Computed values

DFT-PBEsol run on ordered YFe2Sn0.5Si1.5 (Amm2, No. 38) (remark: doubtful: it relaxed to a cell whose proportions differ from the given one's by over 8%) finished: aggregate compressional wave velocity VP = 5.769 km/s, polycrystalline transverse sound velocity = 2.912 km/s, θD^el = 389.5 K
PET-OMat-S (machine-learned potential) run on Mo3Cu (Pm-3n) finished: aggregate compressional wave velocity VP = 5.207 km/s, polycrystalline transverse sound velocity = 2.266 km/s, θD^el = 310.0 K
DFT-PBEsol run on PbGe5SiC (Pmm2, No. 25) finished: aggregate compressional wave velocity VP = 4.568 km/s, polycrystalline transverse sound velocity = 2.628 km/s, θD^el = 315.4 K
DFT-PBEsol run on Lu2ScCo3C6 (C2) finished: aggregate compressional wave velocity VP = 6.377 km/s, polycrystalline transverse sound velocity = 3.608 km/s, θD^el = 540.7 K
EAM (force field) run on Ta2WTi (F-43m, No. 216) finished: aggregate compressional wave velocity VP = 4.512 km/s, polycrystalline transverse sound velocity = 2.326 km/s, θD^el = 300.3 K
DFT-PBEsol run on CoPt3 (I4/mmm) finished: aggregate compressional wave velocity VP = 4.607 km/s, polycrystalline transverse sound velocity = 2.331 km/s, θD^el = 322.2 K
DFT-PBEsol run on ordered In0.25Ga0.75Sb0.5As0.5 (Pm, No. 6) finished: aggregate compressional wave velocity VP = 4.153 km/s, polycrystalline transverse sound velocity = 2.337 km/s, θD^el = 258.4 K
DFT-r2SCAN run on Co2Fe3 (C2/m, No. 12) finished: aggregate compressional wave velocity VP = 6.403 km/s, polycrystalline transverse sound velocity = 3.614 km/s, θD^el = 531.5 K
DFT-PBEsol run on ordered Mo0.5W2.5Pt (C2/m, No. 12) finished: aggregate compressional wave velocity VP = 4.949 km/s, polycrystalline transverse sound velocity = 2.485 km/s, θD^el = 332.9 K
DFT-PBEsol run on ordered Ba0.5Sr0.5PtGaSn2 (Amm2, No. 38) finished: aggregate compressional wave velocity VP = 3.639 km/s, polycrystalline transverse sound velocity = 1.920 km/s, θD^el = 221.1 K
DFT-PBEsol run on ordered Ba0.5Sr1.5Au2Sn (C2, No. 5) finished: aggregate compressional wave velocity VP = 3.080 km/s, polycrystalline transverse sound velocity = 1.599 km/s, θD^el = 177.1 K
PET-OMAD-S+D3(BJ) (machine-learned potential) run on Cs2RbIrH6 (Fm-3m, No. 225) finished: aggregate compressional wave velocity VP = 2.947 km/s, polycrystalline transverse sound velocity = 1.671 km/s, θD^el = 219.0 K
DFT-PBEsol run on TiFeO3 (Amm2) finished: aggregate compressional wave velocity VP = 7.288 km/s, polycrystalline transverse sound velocity = 3.321 km/s, θD^el = 495.4 K
DFT-PBEsol run on Sr4Cd3AgIn4 (Pm, No. 6) finished: aggregate compressional wave velocity VP = 3.448 km/s, polycrystalline transverse sound velocity = 1.976 km/s, θD^el = 215.9 K
DFT-PBEsol run on MgIn2SeS3 (P1, No. 1) finished: aggregate compressional wave velocity VP = 3.549 km/s, polycrystalline transverse sound velocity = 1.966 km/s, θD^el = 221.4 K
DFT-PBEsol run on BaSrTaNbO7 (P1) (remark: doubtful: it relaxed to a cell whose proportions differ from the given one's by over 8%) finished: aggregate compressional wave velocity VP = 4.609 km/s, polycrystalline transverse sound velocity = 1.992 km/s, θD^el = 253.1 K